DFT results

- BeAg2TiO4 in I-42m: r²SCAN+D3(BJ) (remark: doubtful) harmonic mean of the directional hole effective masses 2.225 mₑ
- Nb3CN2 in Cm, no. 8: PBEsol+DMFT maximum PM-phase persistent d-shell moment 0.073 μB, maximum short-time (τ = 0) d-shell moment 1.625 μB, quasiparticle mass enhancement factor m*/m_b 1.083
- AlB3N4 in P-4m2, no. 115: BLYP computed band gap 3.70 eV
- Sc2Zr2FeRuCo2 in I4mm, no. 107, (001) biaxial strain, ε = +2.4%: PET-OMat-S (machine-learned potential) total energy per atom referenced to zero strain 15.94 meV/atom, mean biaxial stress (tension positive) 6.463 GPa
- BaCu2GeSe4 in I222, no. 23: PET-MAD-S 1.6+D3(BJ) (machine-learned potential) volume per atom 25.2 Å3/atom
- Hf5Ta in P-62m: PBEsol crystallographic density D_x 14.19 g/cm³, ⟨d_NN⟩ 3.040 Å, lattice parameter a 5.399 Å, lattice parameter c 4.977 Å, mean bond length between the Hf site and its 12 nearest neighbours 3.098 Å
- V5Zn in Cmmm, no. 65: r2SCAN volume per atom 13.3 Å3/atom
- ZrNb2Mo in Cmmm: rev-vdW-DF2 average DOS within approximately ±0.4 eV of the Fermi level 1.122 states/eV per atom